Simulation summary

Crystal & Symmetry & Case & Method & Remark & Result \\
\hline
interstitial H near the interface of SiO₂ on the polar faces of 4H-SiC & - & 0.3 Å into the amorphous SiO2 from interface 2, the C face, (000-1), of 4H-SiC against SiO2, bonded to 1 C + 1 Si at charge +1, bonded to 1 Si at charge -1 & TASK & one site in one model; not converged with the cell's size; its depth differs with its charge; the same calculation in HSE06 missed its lab check & transition level above valence band of 4H-SiC (0/-1) 1.89 eV \\
beta-Si₃N₄ & - & interstitial C atom (Cᵢ), charge state 0, Cs symmetry & PBEsol at r2SCAN's lattice & - & bond length C-N (at the defect) 1.393 Å \\
amorphous SiO₂ with 4.1 OH per 100 Å² of surface & - & reaction O-H* + Hf(MeCp)2Me(OMe) → O-Hf(MeCp)2Me* + MeOH (Hf(MeCp)2Me(OMe) = methoxo(methyl)bis(methylcyclopentadienyl)hafnium) at a full inhibitor layer of (dimethylamino)trimethylsilane (bound by SiMe3(NMe2) + H* → SiC3H9* + C2H7N; 2.8 per nm²), surface cell area 1.45 nm² & optB88-vdW//r2SCAN+rVV10 & not checked against measurements; a spectator ligand has slipped on or left its metal; one patch of a glass that a learned potential made; the slab has a lower form & reaction energy (from the separated reactants to the adsorbed products) 2.07 eV \\
gas-phase dissociation MoCp2F → MoCpF + Cp & - & - & r2SCAN-D4//ωB97X-D3(BJ) & not checked against measurements & bond dissociation energy at 0 K 3.27 eV \\
gas-phase ion-pair formation e⁻ + AlCl2(OSiMe3) → AlCl(OSiMe3)⁺ (rearranged) + Cl⁻ + e⁻ & - & - & ωB97M-V//ωB97X-D3(BJ) & not checked against measurements & thermochemical threshold energy at 0 K 8.15 eV \\
clean silicon (100) surface with buckled Si-Si dimers and p(2×2) periodicity & - & etch step CCl4(g) → CCl (on 3 Si) + 3 Cl (each on 1 Si), with the surface's Si-Si parted (CCl4 breaking its C-Cl bond), 1.18 nm² supercell & HSE06-D3(BJ)//r2SCAN+rVV10 & not checked against measurements & activation barrier (from the start of the path) 0.06 eV; transition-state energy (relative to the separated reactants) -0.38 eV; reverse barrier 5.74 eV; overall barrier (largest rise from any state to a later one) 0.06 eV \\
magnesium-doped GaAs (F-43m) with a dopant concentration of 8.1×10²⁰ atoms/cm³ (3.7% of the gallium replaced) & - & periodic neutral impurities, r2SCAN lattice of the undoped host, spin-orbit coupling neglected & LAK on r2SCAN geometries & the same calculation in HSE06 missed its lab check & calculated change in the band gap (undoped host with as many holes in jellium) 0.000 eV; rise of the absorption edge (undoped host with as many holes in jellium) 0.453 eV; optical effective mass (undoped host with as many holes in jellium) 0.433 m_e; unscreened plasma energy (undoped host with as many holes in jellium) 1.61 eV \\
the reaction Al(CH3CH(CH2)CH3)3Br* → Al(CH3CH(CH2)CH3)2Br* + CH3CH(CH2)CH3* on Al/Sc-terminated Al3Sc(111) & - & - & optB88-vdW//rev-vdW-DF2 & this method puts whole depositions too far uphill & reaction energy (each species adsorbed separately) -0.50 eV \\
single Li adatom on a free-standing pristine 1T-SnS₂ monolayer & - & - & r2SCAN+rVV10 & not checked against measurements & barrier to pass through the sheet from where it lands 3.02 eV \\
Ge & #227 & Ge vacancy at the 30° Shockley partial dislocation, Burgers vector 1/6⟨112⟩, line along ⟨110⟩, glide plane (111), core structure: glide set, with its core atoms paired along the line, one defect per 16.1 Å of line & r²SCAN & not checked against measurements & transition level above the bulk valence band (0/-1, at the core) 0.15 eV; transition level above the bulk valence band (0/-1, in the bulk) 0.12 eV; transition level above the bulk valence band (-1/-2, in the bulk) 0.20 eV \\
AlH(CH₃)₂* + CuCl* -> AlH(CH₃)₂Cl* + Cu* on Al-terminated θ-CuAl₂ (001) & - & - & r2SCAN+rVV10//rev-vdW-DF2 & the same calculation in rev-vdW-DF2 missed its lab check; no saddle, as the path falls straight to the products & energy of the proposed path's top above the separately adsorbed reactants 0.12 eV \\
(CH₃)₃CNH(ads) → CH₃C(CH₃)NH(ads) + CH₃(ads) on mixed-terminated (N/Ti) TiN(100) & - & - & rev-vdW-DF2 & - & C-C distance in the transition state (breaking bond) 2.29 Å; magnitude of the transition state's imaginary frequency (rigid slab) 524 cm-1; net Bader charge on the adsorbate in the transition state -0.57 e; zero-point correction to the forward barrier -0.09 eV \\
single Rh atom on freestanding 1H-MoS₂ monolayer with two adjacent S column vacancies (four S atoms missing) & - & - & RPBE on r2SCAN+rVV10 geometries & not checked against measurements; leaving the opening costs more & barrier to pass through the sheet from where it lands 1.88 eV \\
gas-phase ion-pair formation e⁻ + IrCp(PMe3) → Ir(PMe3)⁺ + Cp⁻ + e⁻ & - & - & B2GP-PLYP-D3(BJ)//ωB97X-D3(BJ) & not checked against measurements & thermochemical threshold energy at 0 K 8.14 eV \\
non-crystalline ZrSiO₄ & - & one He atom, at the bottleneck of one simulation cell, within a ring of 5 Zr, 4 Si and 9 O, centered 2.05 Å from the nearest atom of the unperturbed glass, shortest contact He···O 2.22 Å & r2SCAN on r2SCAN+rVV10 geometries & the same calculation in r2SCAN+rVV10 missed its lab check on average over such films; a learned potential made the glass & barrier to permeation (highest point of the easiest path through the glass, relative to the free gas) 0.53 eV; barrier to diffusion (highest point of the easiest path through the glass, relative to the lowest site) 0.45 eV \\
indium gallium zinc oxide InGaZnO₄ & #10 & Pt substitutional on Ga (PtGa), Ga and Zn ordered in rows, charge 0, spin 1/2, about Cs symmetry, nucleus: O with 2 Ga at 1.88 to 2.15 Å and 2 Zn at 1.99 Å, 3.61 Å from the atom with the most spin & HSE06 & - & principal ¹⁷O hyperfine value (smallest in size) -7.26 MHz; principal ¹⁷O hyperfine value (middle in size) -7.29 MHz; principal ¹⁷O hyperfine value (largest in size) -11.3 MHz; core-polarization part of the isotropic ¹⁷O hyperfine coupling 0.86 MHz \\